DFT results

Compound	Space group	Case	experiment	Method	Remark	Result
LuFeNO	P4/mmm, tetragonal	spins parallel	-	DFT-r2SCAN	-	V/N 11.8 Å3/atom
Cu2SnS2Te	Imm2, orthorhombic	-	-	DFT-HSE06	-	calculated lowest direct bandgap 1.026 eV
MnAu3In	P21/m	-	-	HISS	-	D(E) averaged from about 0.2 eV below to about 0.2 eV above E_F 0.234 states/eV per atom; DOS spin polarization near E_F -10.76 %; largest local spin magnetic moment μ_spin 4.591 μB
CdBe4S2Se3	I-4m2	-	-	DFT-r2SCAN	without LO-TO splitting	ω_max(Γ) 604 cm-1
SrCrO2	P4/mmm	-	-	PBEsol+SOC	not the ground state	magnetic moment per atom 0.73 μ_B/atom
CuGeP2	Ama2	-	-	SevenNet-0 (machine-learned potential)	-	highest phonon frequency at q = 0 for the cell used in the calculation 299.8 cm-1; energy per atom referenced to the I-42d atomic arrangement 19.43 meV/atom
cadmium(II) telluride	-	-	hole mass = 0.72 m_e	GLLB-SC	-	orientationally averaged effective hole mass (harmonic average) 0.193 m0
Pt4Cu3 intermetallic	I4/mmm, tetragonal	-	-	DFT-HSE06	-	calculated E_g 0.00 eV
Pb5STe2Se2	Imm2	+1% uniaxial strain along [010]	-	GFN1-xTB (tight binding)	-	V/N 27.4 Å3/atom
MgSnSe2	P4/mmm	-	-	WC	-	E_form -0.85 eV/atom
VCu3	P63/mmc	-	-	DFT-HSE06	not the ground state	magnetic moment per atom 0.76 μ_B/atom
Pb3Sb2O8	C2/m, monoclinic	-	-	TM	-	orientationally averaged effective hole mass (harmonic average) 1.381 m0
Rb3NaS2	P-4m2	-	-	DFT-PBEsol	-	electron band mass 0.33 m0
Zr2Au4Cd3 intermetallic	C2/m, monoclinic	-	-	DFT-HSE06	-	E_form -0.38 eV/atom
strontium manganese niobium oxide (Sr2MnNbO6)	Fm-3m, cubic	started as I4/mmm	-	DFT-PBEsol	-	D(E) averaged from about 0.2 eV below to about 0.2 eV above E_F 0.207 states/eV per atom; DOS spin polarization near E_F -92.42 %; largest local spin magnetic moment μ_spin 1.954 μB; E − E(Fm-3m) 0.00 meV/atom
Pb2ZnO2Cl2	C2/m, monoclinic	+3% biaxial strain in the (001) plane	-	rev-vdW-DF2	-	calculated E_g 2.35 eV